amorphous gallium-zinc oxide (1:2 Ga:Zn), Ga atom (bonded to 4 O; 2.60 Å from the defect) at an O vacancy (charge +2; the missing O was bonded to 2 Ga and 2 Zn; nearest metals Zn at 2.1 Å, Ga at 2.5 Å, Ga at 2.6 Å, Ga at 2.6 Å and Zn at 2.7 Å); r²SCAN (remark: not checked against measurements; a learned potential made the glass; without the cell's charged background, about 0.2 eV higher per unit of positive charge; with the core hole its sign may differ); initial-state Ga 1s binding-energy shift (relative to its element's mean in the defect-free film): -0.36 eV; initial-state Ga 1s binding-energy shift (relative to the same atom without the defect): -0.25 eV
cubic yttrium oxide in #206, Ge<sub>Y</sub>-Hf<sub>Y</sub>, 0 charge state, at the Y site coordinated by 6 O (2.28 Å) and the one coordinated by 6 O (2.25–2.33 Å); r²SCAN (remark: such values missed their lab check, which had only other elements); initial-state Y 3d binding-energy shift from the perfect crystal (one atom 2.9 Å from the defect's centre): 0.28 eV; initial-state Y 3d binding-energy shift from the perfect crystal (one atom 3.4 Å from the defect's centre): 0.00 eV; initial-state Y 3d binding-energy shift from the perfect crystal (one atom 4.4 Å from the defect's centre): -0.23 eV; initial-state Y 3d binding-energy shift from the perfect crystal (one atom 4.5 Å from the defect's centre): -0.03 eV; initial-state Y 3d binding-energy shift from the perfect crystal (one atom 4.6 Å from the defect's centre): -0.23 eV; initial-state Y 3d binding-energy shift from the perfect crystal (one atom 5.2 Å from the defect's centre): 0.05 eV
Cu in Fm-3m, solute Au on the (111) surface, unreconstructed, with the B step (close-packed, with a triangular microfacet), on the vicinal (332) surface with terraces 11.7 Å wide, one Au per 7.6 Å of step, with Au in place of a top-layer Cu atom at the step's foot; GGA-PBEsol (remark: converged only to about 0.04 eV); change in the work function from the clean surface's: 0.07 eV
CH<sub>3</sub>F* → CH<sub>3</sub>* + F* on Hf/N-terminated HfN(100); optB88-vdW//rev-vdW-DF2 (remark: the same calculation in rev-vdW-DF2 missed its lab check; a structure isn't fully relaxed); activation barrier from the adsorbed reactant: 0.28 eV; energy of the transition state relative to the gas-phase reactant: -0.27 eV
GaN(0001) with three quarters of the topmost Ga atoms bearing OH and the remaining quarter bearing H<sub>2</sub>O, reaction O-H* + WF6 → O-WF5* + HF (first ligand exchange), 1.05 nm² simulation cell; RPBE//r2SCAN+rVV10 (remark: r2SCAN+rVV10 missed its lab check on barriers; a higher saddle may lie on the way; other bonds change too; the polar slab has an unscreened field); activation barrier (from the adsorbed state): 0.93 eV; transition-state energy (relative to the separated reactants): 1.02 eV; reverse barrier (from an intermediate): 1.02 eV; overall barrier (largest rise from any state to a later one, desorption included): 1.02 eV
N-covered W(110) at a coverage of 7.1 N atoms/nm², starting from the clean surface, reaction 1/2 N2(g) → N(surface), in-plane supercell area: 0.85 nm2; RPBE//r2SCAN+rVV10 (remark: r2SCAN+rVV10 missed its lab check); mean reaction energy (from zero up to this coverage): -1.39 eV; mean reaction energy (from 4.7 per nm² up to this coverage): -1.07 eV
O-covered Ag(111) at a coverage of 6.9 O atoms/nm², starting from the clean surface, in-plane supercell area: 0.86 nm2; r2SCAN+rVV10 (remark: a rebuilt layer, which a real surface needn't reach; this method missed its lab check on level shifts); work function: 4.99 eV; change in work function from the unmodified surface: 0.48 eV
clean (100) facet of the cubic polymorph of TaN (distorted structure), surface Ta atom (bonded to 5 N, and to Cl and Mo of the adsorbate; 0.5 Å below the adsorbate-free surface's top heavy atom; one of 2 alike) beside reacted MoOCl4 (split into Cl4Mo (on N and Ta) and O (on Ta)), surface concentration Γ = 0.65 nm⁻²; r2SCAN ΔSCF on r2SCAN+rVV10 geometries (remark: its lab check passed, but had no case like this; the thin slab distorts; the surface is metastable, as it has a lower form; the slab is probably too thin, so it may be 0.4 eV off; other products may be lower); core-level Ta 4f7/2 binding-energy shift (relative to the substrate's own line): 0.07 eV; initial-state part of the Ta 4f7/2 shift (relative to the substrate's own line): -0.06 eV; final-state (screening) part of the Ta 4f7/2 shift (relative to the substrate's own line): 0.13 eV
gaseous Mo(CO)5(SMe2), name: pentacarbonyl(dimethyl sulfide)molybdenum; binary-encounter-Bethe (BEB) theory on Hartree-Fock orbitals with an ωB97M-V threshold (remark: not checked against measurements); total electron-impact ionization cross section at 50 eV: 24.2 Å²; total electron-impact ionization cross section at 70 eV: 26.5 Å²; total electron-impact ionization cross section at 100 eV: 26.6 Å²; total electron-impact ionization cross section at 200 eV: 22.0 Å²; total electron-impact ionization cross section at 500 eV: 13.4 Å²; total electron-impact ionization cross section at 1000 eV: 8.23 Å²
GaN with dual cation substitution by Zn (8.33%) and Ti (8.33%) in the layered-hexagonal (h-BN-type) phase, layers held planar, Ga<sub>40</sub>Zn<sub>4</sub>Ti<sub>4</sub>N<sub>48</sub> SQS supercell, one configuration, coherent with wurtzite (0001) at 0% biaxial strain; HSE06 on r2SCAN+rVV10 geometries (remark: not checked against measurements); highest filled level relative to the wurtzite film's (aligned at the anions): 0.27 eV; lowest empty level relative to the wurtzite film's (aligned at the anions): 0.42 eV
amorphous oxide with a metal composition of In:Ga:Zn = 1:3:6, O atom (neighbours Zn at 2.00 Å (which has 4 O), Zn at 2.04 Å (5 O), In at 2.28 Å (5 O), Zn at 2.37 Å (4 O), In at 2.53 Å (5 O); 2.25 Å from the defect) at an O vacancy with one H 2.8 Å away (charge 0; as H on metal; the missing O was bonded to 2 In, 1 Ga and 1 Zn; the metals nearest to the vacant site are In at 1.2 Å, Zn at 1.9 Å, Ga at 2.5 Å, In at 3.2 Å and Zn at 3.4 Å); LAK on r2SCAN geometries (remark: a learned potential made the glass; it may ionize in a larger cell; this form is never the stable one in HSE06); net s spin on the atom (in its PAW sphere): 0.013 electrons; net p spin on the atom (in its PAW sphere): 0.071 electrons
non-polar orthorhombic (Pbcn) HfO2 with N on 3.12% of the anion sites and H on 3.12% of the anion sites, relaxed lattice, Hf<sub>32</sub>O<sub>60</sub>N<sub>2</sub>H<sub>2</sub> simulation cell; HSE06 on r2SCAN+rVV10 geometries (remark: not checked against measurements); calculated band gap (counting any defect levels): 5.27 eV
Al(OH)<sub>2</sub>(H<sub>2</sub>O)–PH<sub>2</sub> + H<sub>3</sub>O⁺(aq) (Al–P acid hydrolysis, AlP cluster model), extra explicit H2O: 3, etchant: 1 mol/L, reaction type: hydrolysis; ωB97M-V/C-PCM//B3LYP-D4 (remark: this method missed its lab check; the change with temperature is unreliable; the metal has fewer neighbors than in many solids, so may react far more easily than its film; the metal may hold too few waters; ωB97M-V's barriers on metals are below measured ones); log10 of the Eyring rate per bond in s⁻¹ (80 °C, 1 mol/L of etchant): 7.0; log10 of the Eyring rate per bond in s⁻¹ (160 °C, 1 mol/L of etchant): 6.6
amorphous indium-zinc oxide (1:5 In:Zn), Zn atom (bonded to 4 O; 3.96 Å from the defect) at an O vacancy (charge +2; the missing O was bonded to 3 In and 1 Zn; nearest metals In at 2.3 Å, In at 2.4 Å, In at 2.7 Å, Zn at 2.8 Å and Zn at 3.2 Å); LAK on r2SCAN geometries (remark: such values missed their lab check; a learned potential made the glass); quadrupole coupling C_Q of ⁶⁷Zn: 42.7 MHz
rutile GeO2 in P42/mnm, Mn on Ge's site, charge -1, spin 2, about D2h symmetry, nucleus: Ge with 6 O at 1.87 to 1.93 Å, 3.41 Å from the atom with the most spin, mean of 4 alike; PBEsol on HSE06 geometries (remark: the isotropic part lacks core polarization); isotropic ⁷³Ge hyperfine coupling a: -1.32 MHz; axial ⁷³Ge hyperfine coupling b (A∥ = a + 2b): -0.09 MHz
Mo-site-doped 2H-MoS<sub>2</sub> (P63/mmc) with an atomic ratio Ti/(Mo + Ti) of 2% (3.7×10²⁰ cm⁻³), layered crystal in bulk form, neutral dopant superlattice, r2SCAN+rVV10 cell parameters of the undoped host, SOC excluded; LAK on r2SCAN+rVV10 geometries (remark: not checked against measurements; its carriers just fill a band of the ordered array, and might be free in a random alloy); shift of the valence band edge on doping (aligned at the host's cores): 0.106 eV; spectral weight kept by the valence band edge: 86 %; share of the valence band edge on Ti: 3.9 %; shift of the conduction band edge on doping (aligned at the host's cores): 0.028 eV; spectral weight kept by the conduction band edge: 97 %; share of the conduction band edge on Ti: 0.2 %